transition-state theory on optB88-vdW//r2SCAN+rVV10 run on amorphous SiO2 with 4.1 OH per nm², reaction Ru(tmm)(CO)3 → Ru(tmm)(CO)2* + CO (Ru(tmm)(CO)3 = tricarbonyl(trimethylenemethane)ruthenium) at a full inhibitor layer of (tert-butyl)(dimethylamino)dimethylsilane (bound by SiMe2(tBu)(NMe2) + H* → SiC6H15* + C2H7N; 2.1 per nm²), less one molecule per cell,, 1.45 nm² cell, gas at 10 Pa (remark: not checked against measurements; one patch of a glass that a learned potential made; the slab has a lower form; with estimated vibrations) finished: lg(r_net / s⁻¹) per site, competing pathways excluded, T = 150 °C = -12.0, lg(r_net / s⁻¹) per site, competing pathways excluded, T = 250 °C = -10.1, lg(r_net / s⁻¹) per site, competing pathways excluded, T = 350 °C = -8.7